Calculated properties

Within HSE06, ordered CaZn0.5Cd0.5As in P2/m is found to have a mean As–neighbor distance (7 nearest neighbors) of 2.876 Å.